Relaxed structures from a DFT study of these cases:
- a 2-atom Co cluster on θ-TaN(0001), with a full layer of NH in the places of the next N
- a single Co adatom on θ-TaN(0001), with a full layer of NH in the places of the next N
- a 3-atom Co cluster on θ-TaN(0001), with a full layer of NH in the places of the next N
- a 4-atom Co cluster on θ-TaN(0001), with a full layer of NH in the places of the next N
- a 5-atom Co cluster on θ-TaN(0001), with a full layer of NH in the places of the next N
- a 6-atom Co cluster on θ-TaN(0001), with a full layer of NH in the places of the next N

They can include metastable forms and reference structures, such as a clean host or a free molecule. Learned potentials proposed many of the starting structures, and made any amorphous part.

A slab (Co3H12N48Ta48), relaxed in PBEsol with the first 36 atoms held:
111
Lattice="10.1499 0 0 -5.0749 8.79 0 0 0 29.4" pbc="T T F"
Ta 0 0 2
Ta 5.075 0 2
Ta 2.537 1.465 2
Ta 7.612 1.465 2
Ta 0 2.93 2
Ta 5.075 2.93 2
Ta -2.538 4.395 2
Ta 2.537 4.395 2
Ta 0 5.86 2
Ta 5.075 5.86 2
Ta -2.538 7.325 2
Ta 2.537 7.325 2
N 3.383 0 3.44
N 8.458 0 3.44
N 0.846 1.465 3.44
N 5.921 1.465 3.44
N -1.692 2.93 3.44
N 3.383 2.93 3.44
N 0.846 4.395 3.44
N 5.921 4.395 3.44
N -1.692 5.86 3.44
N 3.383 5.86 3.44
N -4.229 7.325 3.44
N 0.846 7.325 3.44
Ta 0 0 4.88
Ta 5.075 0 4.88
Ta 2.537 1.465 4.88
Ta 7.612 1.465 4.88
Ta 0 2.93 4.88
Ta 5.075 2.93 4.88
Ta -2.538 4.395 4.88
Ta 2.537 4.395 4.88
Ta 0 5.86 4.88
Ta 5.075 5.86 4.88
Ta -2.538 7.325 4.88
Ta 2.537 7.325 4.88
N 8.456 0.001 6.312
N 0.843 1.467 6.308
N 5.925 1.46 6.311
N 3.378 2.93 6.304
N 8.454 2.93 6.317
N 0.843 4.393 6.308
N 5.925 4.4 6.311
N -1.693 5.859 6.313
N 3.387 5.861 6.312
N -4.228 7.322 6.311
N 0.847 7.328 6.311
N -1.688 8.789 6.312
Ta 2.532 1.461 7.747
Ta 5.078 2.93 7.729
Ta 2.532 4.399 7.747
Ta 0 -0.001 7.753
Ta 7.611 1.462 7.771
Ta -0.009 2.93 7.759
Ta -2.539 4.397 7.771
Ta 0 5.86 7.754
Ta 5.08 5.862 7.767
Ta -2.531 7.329 7.758
Ta 2.544 7.321 7.758
Ta 0.005 8.787 7.767
N 3.357 2.93 9.106
N 3.396 0.006 9.166
N 0.843 1.478 9.159
N 5.923 1.453 9.156
N 8.437 2.93 9.193
N 0.843 4.382 9.159
N 5.923 4.407 9.156
N -1.697 5.868 9.166
N 3.396 5.854 9.167
N -4.212 7.324 9.165
N 0.863 7.326 9.165
N 3.378 8.782 9.166
Ta 4.976 2.93 10.492
Ta 0.008 0.003 10.6
Ta 2.514 1.467 10.622
Ta -0.027 2.93 10.612
Ta 2.514 4.393 10.622
Ta 0.009 5.857 10.6
Ta -2.508 7.348 10.614
Ta 2.567 7.302 10.614
Ta 7.617 1.416 10.68
Ta -2.534 4.444 10.68
Ta 5.123 5.888 10.675
Ta 0.048 8.762 10.675
N 0.818 1.472 11.843
N 0.818 4.388 11.843
N 3.236 2.93 11.893
N -1.639 5.901 11.854
N 0.88 7.26 11.858
N -4.195 7.39 11.857
N 3.436 8.749 11.854
N 3.427 0.064 11.977
N 8.383 2.93 11.982
N 3.427 5.796 11.977
N 6.175 1.062 12.336
N 6.175 4.798 12.337
Co 4.415 1.674 12.539
Co 6.458 2.93 12.467
Co 4.415 4.186 12.539
H 0.888 1.489 12.861
H -1.341 2.929 12.915
H 0.888 4.371 12.861
H -1.585 5.88 12.874
H 3.15 6.159 12.897
H 0.835 7.228 12.878
H -4.24 7.422 12.877
H -1.924 8.491 12.897
H 3.489 8.77 12.874
H 6.567 0.459 13.073
H 6.567 5.401 13.073
H 5.05 2.93 13.532

A slab (Co3H12N48Ta48, net moment 1.6 μB), relaxed in PBEsol with the first 36 atoms held:
111
Lattice="10.1499 0 0 -5.0749 8.79 0 0 0 29.4" pbc="T T F"
Ta 0 0 2
Ta 5.075 0 2
Ta 2.537 1.465 2
Ta 7.612 1.465 2
Ta 0 2.93 2
Ta 5.075 2.93 2
Ta -2.538 4.395 2
Ta 2.537 4.395 2
Ta 0 5.86 2
Ta 5.075 5.86 2
Ta -2.538 7.325 2
Ta 2.537 7.325 2
N 3.383 0 3.44
N 8.458 0 3.44
N 0.846 1.465 3.44
N 5.921 1.465 3.44
N -1.692 2.93 3.44
N 3.383 2.93 3.44
N 0.846 4.395 3.44
N 5.921 4.395 3.44
N -1.692 5.86 3.44
N 3.383 5.86 3.44
N -4.229 7.325 3.44
N 0.846 7.325 3.44
Ta 0 0 4.88
Ta 5.075 0 4.88
Ta 2.537 1.465 4.88
Ta 7.612 1.465 4.88
Ta 0 2.93 4.88
Ta 5.075 2.93 4.88
Ta -2.538 4.395 4.88
Ta 2.537 4.395 4.88
Ta 0 5.86 4.88
Ta 5.075 5.86 4.88
Ta -2.538 7.325 4.88
Ta 2.537 7.325 4.88
N 3.384 0.001 6.312
N 0.843 1.465 6.315
N 5.913 1.465 6.309
N -1.688 2.936 6.309
N 3.384 2.929 6.312
N 0.844 4.395 6.312
N 5.922 4.393 6.315
N -1.691 5.859 6.312
N 3.384 5.861 6.312
N 0.847 7.328 6.315
N 5.919 7.325 6.312
N 3.387 8.784 6.308
Ta 7.612 1.465 7.717
Ta 5.069 0.001 7.764
Ta 2.528 1.465 7.76
Ta 0.001 2.936 7.764
Ta 5.069 2.929 7.764
Ta -2.534 4.399 7.764
Ta 2.537 4.395 7.753
Ta 0.005 5.868 7.76
Ta 5.08 5.852 7.76
Ta -2.538 7.325 7.753
Ta 2.541 7.321 7.764
Ta 5.076 8.785 7.764
N 5.894 1.465 9.139
N -1.678 2.953 9.14
N 3.397 8.767 9.14
N 3.374 0.014 9.164
N 0.824 1.465 9.182
N 3.374 2.916 9.164
N 0.838 4.41 9.164
N 5.931 4.376 9.182
N -1.675 5.86 9.164
N 3.4 5.86 9.164
N 0.856 7.344 9.182
N 5.913 7.31 9.164
Ta 7.612 1.465 10.441
Ta 2.49 1.465 10.613
Ta 2.537 4.395 10.596
Ta 5.099 5.819 10.613
Ta 0.024 5.901 10.613
Ta -2.538 7.325 10.596
Ta 5.029 0.03 10.674
Ta 5.029 2.9 10.674
Ta -0.004 2.985 10.674
Ta -2.489 4.419 10.674
Ta 2.586 7.301 10.674
Ta 5.072 8.736 10.674
N 3.32 2.94 11.852
N 0.886 4.445 11.852
N 3.406 5.801 11.852
N -1.669 5.92 11.852
N -4.189 7.275 11.852
N -1.755 8.78 11.852
N 0.77 1.465 11.981
N 5.959 4.329 11.981
N 0.884 7.391 11.981
N 5.479 1.465 12.335
N -1.471 3.313 12.335
N 3.604 8.408 12.335
Co 6.929 0.282 12.433
Co 8.979 1.465 12.433
Co 6.929 2.649 12.433
H 1.196 1.465 12.915
H 3.316 2.987 12.872
H 0.929 4.426 12.872
H 5.746 4.698 12.915
H 3.368 5.773 12.872
H -1.707 5.947 12.872
H 0.671 7.022 12.915
H -4.147 7.295 12.872
H -1.759 8.733 12.872
H 4.783 1.465 13.094
H -1.123 3.916 13.093
H 3.952 7.805 13.093

A slab (Co4H12N48Ta48), relaxed in PBEsol with the first 36 atoms held:
112
Lattice="10.1499 0 0 -5.0749 8.79 0 0 0 29.4" pbc="T T F"
Ta 0 0 2
Ta 5.075 0 2
Ta 2.537 1.465 2
Ta 7.612 1.465 2
Ta 0 2.93 2
Ta 5.075 2.93 2
Ta -2.538 4.395 2
Ta 2.537 4.395 2
Ta 0 5.86 2
Ta 5.075 5.86 2
Ta -2.538 7.325 2
Ta 2.537 7.325 2
N 3.383 0 3.44
N 8.458 0 3.44
N 0.846 1.465 3.44
N 5.921 1.465 3.44
N -1.692 2.93 3.44
N 3.383 2.93 3.44
N 0.846 4.395 3.44
N 5.921 4.395 3.44
N -1.692 5.86 3.44
N 3.383 5.86 3.44
N -4.229 7.325 3.44
N 0.846 7.325 3.44
Ta 0 0 4.88
Ta 5.075 0 4.88
Ta 2.537 1.465 4.88
Ta 7.612 1.465 4.88
Ta 0 2.93 4.88
Ta 5.075 2.93 4.88
Ta -2.538 4.395 4.88
Ta 2.537 4.395 4.88
Ta 0 5.86 4.88
Ta 5.075 5.86 4.88
Ta -2.538 7.325 4.88
Ta 2.537 7.325 4.88
N 3.383 0.001 6.312
N 0.845 1.468 6.312
N 5.916 1.466 6.311
N -1.691 2.935 6.312
N 3.385 2.931 6.313
N 0.845 4.395 6.312
N 5.921 4.394 6.319
N -1.693 5.859 6.313
N 3.386 5.858 6.312
N 0.843 7.327 6.312
N 5.92 7.321 6.312
N 3.385 8.786 6.306
Ta 7.613 1.464 7.733
Ta 2.539 7.322 7.75
Ta -5.074 8.787 7.75
Ta 5.069 0.003 7.76
Ta 2.535 1.469 7.757
Ta 0 2.936 7.76
Ta 5.073 2.93 7.769
Ta -2.537 4.396 7.769
Ta 2.538 4.395 7.755
Ta -0.002 5.864 7.757
Ta 5.078 5.854 7.766
Ta -2.538 7.324 7.756
N 3.393 8.773 9.127
N 3.379 0.005 9.167
N 0.84 1.475 9.166
N 5.917 1.464 9.163
N -1.689 2.933 9.163
N 3.38 2.927 9.17
N 0.843 4.401 9.167
N 5.924 4.389 9.2
N -1.688 5.861 9.17
N 3.393 5.868 9.17
N 0.84 7.335 9.165
N 5.909 7.321 9.17
Ta 7.637 1.423 10.509
Ta 0.043 0.018 10.614
Ta 2.522 1.476 10.616
Ta 2.542 4.408 10.608
Ta 5.089 5.836 10.646
Ta -0.002 5.879 10.616
Ta -2.551 7.327 10.608
Ta 2.5 7.297 10.614
Ta 5.034 0.015 10.657
Ta 5.049 2.912 10.669
Ta 0.007 2.973 10.657
Ta -2.509 4.408 10.669
N 3.344 2.95 11.867
N 0.887 4.438 11.859
N -1.689 5.903 11.867
N 3.41 5.891 11.939
N 5.88 7.317 11.939
N -1.75 8.775 11.859
N 0.801 1.481 11.955
N 5.975 4.301 11.997
N 0.854 7.372 11.954
N 5.546 1.399 12.298
N -1.447 3.222 12.298
Co 6.949 2.615 12.461
Co 6.982 0.16 12.592
Co 9.057 1.358 12.592
Co 3.981 7.755 12.603
H 1.251 1.443 12.875
H 3.336 2.968 12.889
H 0.917 4.392 12.88
H 5.768 4.66 12.936
H 3.21 5.549 12.885
H -1.7 5.92 12.889
H 0.662 6.963 12.875
H -3.873 7.319 12.885
H -1.725 8.727 12.88
H 4.818 1.369 13.028
H -1.057 3.837 13.027
N 8.383 0.129 13.744
H 8.375 0.147 14.769

A slab (Co4H12N48Ta48, net moment 0.1 μB), relaxed in PBEsol with the first 36 atoms held:
112
Lattice="10.1499 0 0 -5.0749 8.79 0 0 0 29.4" pbc="T T F"
Ta 0 0 2
Ta 5.075 0 2
Ta 2.537 1.465 2
Ta 7.612 1.465 2
Ta 0 2.93 2
Ta 5.075 2.93 2
Ta -2.538 4.395 2
Ta 2.537 4.395 2
Ta 0 5.86 2
Ta 5.075 5.86 2
Ta -2.538 7.325 2
Ta 2.537 7.325 2
N 3.383 0 3.44
N 8.458 0 3.44
N 0.846 1.465 3.44
N 5.921 1.465 3.44
N -1.692 2.93 3.44
N 3.383 2.93 3.44
N 0.846 4.395 3.44
N 5.921 4.395 3.44
N -1.692 5.86 3.44
N 3.383 5.86 3.44
N -4.229 7.325 3.44
N 0.846 7.325 3.44
Ta 0 0 4.88
Ta 5.075 0 4.88
Ta 2.537 1.465 4.88
Ta 7.612 1.465 4.88
Ta 0 2.93 4.88
Ta 5.075 2.93 4.88
Ta -2.538 4.395 4.88
Ta 2.537 4.395 4.88
Ta 0 5.86 4.88
Ta 5.075 5.86 4.88
Ta -2.538 7.325 4.88
Ta 2.537 7.325 4.88
N 3.382 0.002 6.309
N 0.841 1.468 6.314
N 5.916 1.465 6.308
N -1.69 2.938 6.313
N 3.381 2.931 6.313
N 0.846 4.395 6.314
N 5.922 4.394 6.319
N -1.691 5.856 6.313
N 3.385 5.859 6.317
N 0.85 7.326 6.314
N 5.918 7.324 6.314
N 3.385 8.783 6.311
Ta 7.614 1.465 7.722
Ta -2.537 7.325 7.746
Ta 2.525 1.465 7.752
Ta -0.003 2.937 7.765
Ta 5.07 2.932 7.756
Ta -2.538 4.4 7.775
Ta 2.537 4.395 7.759
Ta 0.006 5.866 7.755
Ta 5.082 5.852 7.767
Ta 2.545 7.318 7.766
Ta -0.004 8.787 7.752
Ta 5.074 8.787 7.76
N 5.907 1.453 9.117
N 3.382 8.773 9.15
N 3.373 0.012 9.152
N 0.819 1.467 9.18
N 3.363 2.913 9.163
N -1.69 2.955 9.156
N 0.846 4.406 9.172
N 5.919 4.381 9.207
N -1.671 5.867 9.162
N 3.412 5.857 9.19
N 0.869 7.346 9.177
N 5.92 7.319 9.157
Ta 7.607 1.465 10.475
Ta 2.483 1.458 10.6
Ta 5.007 2.794 10.617
Ta 2.522 4.381 10.63
Ta 0.045 5.902 10.602
Ta 5.119 5.873 10.648
Ta -2.528 7.339 10.585
Ta 5.043 0.014 10.65
Ta -0.022 2.986 10.673
Ta -2.496 4.456 10.712
Ta 2.601 7.299 10.673
Ta 5.063 8.759 10.665
N -1.603 5.96 11.836
N -4.175 7.337 11.848
N -1.75 8.783 11.842
N 3.27 2.929 11.949
N 0.863 4.444 11.866
N 0.755 1.471 11.972
N 3.425 5.736 11.979
N 0.907 7.394 11.978
N 5.484 1.454 12.334
N -1.552 3.302 12.341
Co 6.92 0.292 12.442
Co 8.949 1.475 12.439
N 3.592 8.426 12.367
Co 6.739 2.827 12.53
Co 4.656 4.254 12.45
N 6.375 4.673 12.451
H 1.129 1.425 12.927
H 3 2.596 12.88
H 0.907 4.425 12.886
H -1.593 6.01 12.858
H 3.117 6.037 12.911
H 0.67 7.016 12.903
H -4.163 7.336 12.868
H -1.758 8.714 12.862
H 4.765 1.395 13.068
H -1.187 3.898 13.1
H 3.977 7.837 13.121
H 6.773 5.255 13.205

A slab (Co4H12N48Ta48, net moment 8.5 μB), relaxed in r2SCAN+rVV10 with the first 36 atoms held:
112
Lattice="10.1499 0 0 -5.0749 8.79 0 0 0 29.4" pbc="T T F"
Ta 0 0 2
Ta 5.075 0 2
Ta 2.537 1.465 2
Ta 7.612 1.465 2
Ta 0 2.93 2
Ta 5.075 2.93 2
Ta -2.538 4.395 2
Ta 2.537 4.395 2
Ta 0 5.86 2
Ta 5.075 5.86 2
Ta -2.538 7.325 2
Ta 2.537 7.325 2
N 3.383 0 3.44
N 8.458 0 3.44
N 0.846 1.465 3.44
N 5.921 1.465 3.44
N -1.692 2.93 3.44
N 3.383 2.93 3.44
N 0.846 4.395 3.44
N 5.921 4.395 3.44
N -1.692 5.86 3.44
N 3.383 5.86 3.44
N -4.229 7.325 3.44
N 0.846 7.325 3.44
Ta 0 0 4.88
Ta 5.075 0 4.88
Ta 2.537 1.465 4.88
Ta 7.612 1.465 4.88
Ta 0 2.93 4.88
Ta 5.075 2.93 4.88
Ta -2.538 4.395 4.88
Ta 2.537 4.395 4.88
Ta 0 5.86 4.88
Ta 5.075 5.86 4.88
Ta -2.538 7.325 4.88
Ta 2.537 7.325 4.88
N 3.383 0.001 6.316
N 0.841 1.465 6.32
N 5.913 1.467 6.318
N -1.689 2.937 6.317
N 3.384 2.93 6.32
N 0.846 4.395 6.319
N 5.921 4.393 6.327
N -1.692 5.857 6.317
N 3.386 5.859 6.322
N 0.848 7.328 6.32
N 5.917 7.322 6.32
N 3.386 8.784 6.316
Ta 7.612 1.466 7.73
Ta 5.069 0.001 7.77
Ta 2.528 1.466 7.764
Ta 0.002 2.936 7.773
Ta 5.069 2.932 7.781
Ta -2.536 4.399 7.78
Ta 2.54 4.395 7.769
Ta 0.005 5.867 7.765
Ta 5.078 5.85 7.782
Ta -2.538 7.323 7.759
Ta 2.543 7.32 7.774
Ta 5.075 8.783 7.772
N 3.373 0.012 9.17
N 0.823 1.462 9.194
N 5.901 1.465 9.162
N -1.681 2.95 9.171
N 3.374 2.916 9.185
N 0.846 4.407 9.182
N 5.926 4.378 9.23
N -1.674 5.862 9.172
N 3.398 5.858 9.197
N 5.913 7.308 9.179
N 0.861 7.351 9.195
N 3.387 8.774 9.167
Ta 7.61 1.476 10.479
Ta 2.48 1.458 10.612
Ta 2.518 4.39 10.643
Ta 0.031 5.905 10.622
Ta -2.536 7.328 10.61
Ta 5.022 0.024 10.691
Ta 5.009 2.847 10.712
Ta 0.003 2.991 10.698
Ta -2.482 4.438 10.702
Ta 5.105 5.834 10.68
Ta 2.584 7.298 10.681
Ta 5.078 8.732 10.688
N 0.873 4.455 11.883
N -1.637 5.941 11.864
N -4.175 7.299 11.883
N -1.767 8.783 11.865
N 0.794 1.455 12
N 3.28 2.919 11.974
N 3.339 5.814 11.991
N 0.874 7.382 12
N 6.208 4.524 12.294
Co 6.922 0.272 12.447
N 5.476 1.46 12.38
Co 8.999 1.47 12.446
N -1.473 3.314 12.36
N 3.61 8.42 12.357
Co 6.897 2.701 12.502
Co 4.41 4.344 12.73
H 3.013 2.468 12.847
H 1.172 1.393 12.943
H 0.9 4.428 12.894
H -1.63 5.98 12.877
H 2.958 6.152 12.874
H 0.635 7.003 12.914
H -4.14 7.356 12.893
H -1.772 8.718 12.876
H 6.598 5.123 13.029
H 4.793 1.402 13.134
H -1.119 3.916 13.103
H 3.982 7.829 13.101

A slab (Co4H12N48Ta48, net moment 0.2 μB), relaxed in RPBE with the first 36 atoms held:
112
Lattice="10.1499 0 0 -5.0749 8.79 0 0 0 29.4" pbc="T T F"
Ta 0 0 2
Ta 5.075 0 2
Ta 2.537 1.465 2
Ta 7.612 1.465 2
Ta 0 2.93 2
Ta 5.075 2.93 2
Ta -2.538 4.395 2
Ta 2.537 4.395 2
Ta 0 5.86 2
Ta 5.075 5.86 2
Ta -2.538 7.325 2
Ta 2.537 7.325 2
N 3.383 0 3.44
N 8.458 0 3.44
N 0.846 1.465 3.44
N 5.921 1.465 3.44
N -1.692 2.93 3.44
N 3.383 2.93 3.44
N 0.846 4.395 3.44
N 5.921 4.395 3.44
N -1.692 5.86 3.44
N 3.383 5.86 3.44
N -4.229 7.325 3.44
N 0.846 7.325 3.44
Ta 0 0 4.88
Ta 5.075 0 4.88
Ta 2.537 1.465 4.88
Ta 7.612 1.465 4.88
Ta 0 2.93 4.88
Ta 5.075 2.93 4.88
Ta -2.538 4.395 4.88
Ta 2.537 4.395 4.88
Ta 0 5.86 4.88
Ta 5.075 5.86 4.88
Ta -2.538 7.325 4.88
Ta 2.537 7.325 4.88
N 3.382 0.002 6.336
N 0.841 1.468 6.341
N 5.917 1.465 6.336
N -1.691 2.937 6.34
N 3.382 2.931 6.34
N 0.846 4.395 6.342
N 5.922 4.394 6.346
N -1.692 5.856 6.341
N 3.385 5.859 6.344
N 0.849 7.326 6.341
N 5.918 7.324 6.341
N 3.385 8.785 6.338
Ta 2.526 1.466 7.806
Ta 7.614 1.467 7.779
Ta -0.003 2.937 7.821
Ta 5.071 2.933 7.813
Ta -2.538 4.399 7.834
Ta 2.538 4.396 7.813
Ta 0.005 5.865 7.81
Ta 5.081 5.853 7.822
Ta -2.537 7.324 7.8
Ta 2.545 7.32 7.82
Ta -0.003 8.789 7.807
Ta 5.074 8.788 7.815
N 3.375 0.014 9.232
N 5.91 1.457 9.203
N 3.369 2.915 9.246
N -1.693 2.952 9.241
N -1.675 5.863 9.246
N 5.917 7.318 9.239
N 3.381 8.777 9.229
N 0.816 1.467 9.261
N 0.846 4.405 9.254
N 5.921 4.38 9.289
N 3.41 5.859 9.271
N 0.869 7.349 9.258
Ta 7.61 1.457 10.588
Ta 2.482 1.46 10.7
Ta 5.015 2.804 10.742
Ta 2.525 4.383 10.736
Ta 0.045 5.904 10.704
Ta -2.53 7.339 10.686
Ta 5.048 0.017 10.766
Ta -0.027 2.987 10.791
Ta 5.115 5.866 10.756
Ta 2.601 7.304 10.788
Ta 5.062 8.761 10.78
Ta -2.501 4.451 10.858
N 0.869 4.452 11.992
N -1.596 5.975 11.964
N -4.17 7.335 11.972
N -1.757 8.781 11.965
N 0.774 1.469 12.113
N 3.262 2.928 12.079
N 3.414 5.74 12.118
N 0.898 7.379 12.119
N 5.466 1.455 12.516
N -1.523 3.322 12.535
N 3.603 8.412 12.543
Co 6.919 0.288 12.618
Co 8.957 1.477 12.615
Co 4.666 4.261 12.637
Co 6.755 2.823 12.726
N 6.398 4.687 12.677
H 2.979 2.6 13.003
H 0.917 4.443 13.009
H -1.576 6.046 12.98
H 3.09 6.038 13.039
H 0.663 6.998 13.037
H -4.149 7.334 12.988
H -1.778 8.713 12.981
H 1.155 1.416 13.06
H 4.752 1.392 13.246
H -1.156 3.908 13.294
H 3.984 7.827 13.296
H 6.789 5.255 13.439

A slab (Co5H12N48Ta48, net moment 1.5 μB), relaxed in PBEsol with the first 36 atoms held:
113
Lattice="10.1499 0 0 -5.0749 8.79 0 0 0 29.4" pbc="T T F"
Ta 0 0 2
Ta 5.075 0 2
Ta 2.537 1.465 2
Ta 7.612 1.465 2
Ta 0 2.93 2
Ta 5.075 2.93 2
Ta -2.538 4.395 2
Ta 2.537 4.395 2
Ta 0 5.86 2
Ta 5.075 5.86 2
Ta -2.538 7.325 2
Ta 2.537 7.325 2
N 3.383 0 3.44
N 8.458 0 3.44
N 0.846 1.465 3.44
N 5.921 1.465 3.44
N -1.692 2.93 3.44
N 3.383 2.93 3.44
N 0.846 4.395 3.44
N 5.921 4.395 3.44
N -1.692 5.86 3.44
N 3.383 5.86 3.44
N -4.229 7.325 3.44
N 0.846 7.325 3.44
Ta 0 0 4.88
Ta 5.075 0 4.88
Ta 2.537 1.465 4.88
Ta 7.612 1.465 4.88
Ta 0 2.93 4.88
Ta 5.075 2.93 4.88
Ta -2.538 4.395 4.88
Ta 2.537 4.395 4.88
Ta 0 5.86 4.88
Ta 5.075 5.86 4.88
Ta -2.538 7.325 4.88
Ta 2.537 7.325 4.88
N 8.459 -0.001 6.314
N 0.845 1.465 6.315
N 5.924 1.462 6.307
N -1.688 2.929 6.316
N 3.379 2.931 6.306
N 0.845 4.394 6.314
N 5.923 4.399 6.307
N -1.693 5.859 6.313
N 3.38 5.863 6.315
N 0.846 7.324 6.313
N 5.919 7.325 6.313
N -1.692 8.789 6.313
Ta 5.076 0 7.75
Ta 5.075 2.93 7.727
Ta -0.001 0.001 7.763
Ta 2.537 1.466 7.753
Ta 7.617 1.464 7.755
Ta 0.002 2.93 7.769
Ta -2.536 4.395 7.759
Ta 2.534 4.396 7.756
Ta -0.001 5.858 7.758
Ta 5.071 5.862 7.759
Ta -2.541 7.323 7.76
Ta 2.536 7.326 7.766
N 5.932 1.464 9.125
N 3.374 2.933 9.133
N 5.923 4.405 9.138
N 0.851 1.465 9.182
N -1.685 2.933 9.18
N 0.844 4.393 9.181
N -1.698 5.856 9.175
N 3.377 5.863 9.177
N 0.842 7.324 9.172
N 5.913 7.323 9.178
N -1.694 8.789 9.162
N 3.386 8.785 9.18
Ta 5.087 2.956 10.523
Ta 2.525 1.438 10.623
Ta 7.653 1.467 10.624
Ta -2.534 4.406 10.649
Ta 2.524 4.409 10.627
Ta -0.007 5.855 10.609
Ta 5.072 5.87 10.646
Ta -2.547 7.322 10.62
Ta -0.009 8.764 10.61
Ta 5.071 8.788 10.625
Ta -0.007 2.929 10.658
Ta 2.541 7.315 10.653
N 5.934 1.525 11.818
N 3.421 0.027 11.937
N 3.498 2.858 11.857
N 0.837 4.392 11.938
N 5.891 4.416 11.894
N -1.682 5.881 11.866
N -4.226 7.345 11.87
N 0.834 7.311 11.929
N 0.867 1.478 11.969
N 8.425 2.946 11.992
N 3.387 5.83 11.951
N 3.372 8.778 11.968
Co 6.619 0.227 12.829
Co 6.579 2.931 12.77
Co 2.01 2.957 12.841
H -1.854 8.388 12.849
H 8.894 0 12.896
H 0.747 1.044 12.896
Co 4.444 1.557 12.877
H -1.244 2.898 12.901
Co 4.315 4.117 12.909
H 0.651 4.782 12.872
H -1.74 5.832 12.885
H 3.138 6.099 12.909
H 0.515 7.041 12.87
H 5.923 7.256 12.888
H 5.158 2.903 13.797
H 5.342 0.473 13.868
H 2.907 3.907 13.891

A slab (Co5H12N48Ta48, net moment 2.1 μB), relaxed in PBEsol with the first 36 atoms held:
113
Lattice="10.1499 0 0 -5.0749 8.79 0 0 0 29.4" pbc="T T F"
Ta 0 0 2
Ta 5.075 0 2
Ta 2.537 1.465 2
Ta 7.612 1.465 2
Ta 0 2.93 2
Ta 5.075 2.93 2
Ta -2.538 4.395 2
Ta 2.537 4.395 2
Ta 0 5.86 2
Ta 5.075 5.86 2
Ta -2.538 7.325 2
Ta 2.537 7.325 2
N 3.383 0 3.44
N 8.458 0 3.44
N 0.846 1.465 3.44
N 5.921 1.465 3.44
N -1.692 2.93 3.44
N 3.383 2.93 3.44
N 0.846 4.395 3.44
N 5.921 4.395 3.44
N -1.692 5.86 3.44
N 3.383 5.86 3.44
N -4.229 7.325 3.44
N 0.846 7.325 3.44
Ta 0 0 4.88
Ta 5.075 0 4.88
Ta 2.537 1.465 4.88
Ta 7.612 1.465 4.88
Ta 0 2.93 4.88
Ta 5.075 2.93 4.88
Ta -2.538 4.395 4.88
Ta 2.537 4.395 4.88
Ta 0 5.86 4.88
Ta 5.075 5.86 4.88
Ta -2.538 7.325 4.88
Ta 2.537 7.325 4.88
N 3.383 0 6.315
N 0.846 1.462 6.314
N 5.919 1.47 6.317
N -1.689 2.927 6.308
N 3.385 2.931 6.316
N 0.844 4.396 6.313
N 5.91 4.395 6.317
N -1.689 5.864 6.311
N 3.386 5.859 6.316
N 0.846 7.328 6.313
N 5.92 7.32 6.319
N 3.385 8.789 6.313
Ta 7.609 4.395 7.724
Ta 5.077 0.011 7.756
Ta 2.536 1.465 7.753
Ta 7.612 1.462 7.751
Ta 0.003 2.926 7.752
Ta 5.07 2.93 7.777
Ta 2.531 4.396 7.752
Ta 0.002 5.866 7.755
Ta 5.071 5.859 7.778
Ta -2.539 7.327 7.76
Ta 2.538 7.324 7.752
Ta 5.08 8.779 7.759
N -1.676 2.935 9.118
N -1.675 5.855 9.13
N 3.393 0.006 9.158
N 0.838 1.445 9.175
N 5.935 1.47 9.199
N 3.366 2.937 9.174
N 0.809 4.399 9.169
N 5.9 4.389 9.166
N 3.369 5.855 9.174
N -4.215 7.315 9.212
N 0.837 7.351 9.177
N 3.399 8.779 9.153
Ta 7.603 4.397 10.495
Ta 5.066 0.023 10.612
Ta 2.542 1.479 10.618
Ta 7.741 1.485 10.606
Ta -0.01 2.898 10.642
Ta 2.468 4.403 10.592
Ta -2.422 7.3 10.644
Ta 2.546 7.322 10.617
Ta 5.072 8.769 10.63
Ta 5.013 2.95 10.727
Ta 5.023 5.825 10.714
Ta -0.009 5.912 10.658
N 3.26 2.977 11.849
N 3.393 0.062 11.932
N 0.91 1.453 11.937
N 3.278 5.825 11.852
N 3.383 8.723 11.933
N 0.74 4.405 11.971
N 0.93 7.435 11.957
N 5.579 4.367 12.342
N -1.457 2.55 12.366
N -1.441 6.222 12.371
N 5.555 7.012 12.424
Co 6.64 0.483 12.465
N 5.461 1.795 12.515
Co 6.906 2.978 12.547
Co -1.209 4.374 12.456
Co -3.211 5.685 12.513
Co -3.507 8.44 12.495
H 3.917 0.08 12.816
H 3.876 8.68 12.834
H 0.84 1.855 12.88
H 3.212 2.957 12.87
H 1.193 4.402 12.892
H 3.233 5.844 12.874
H 0.825 7.017 12.888
H -1.073 1.947 13.108
H 4.888 4.37 13.11
H -1.077 6.817 13.13
H 4.865 6.894 13.186
H 4.778 1.899 13.285
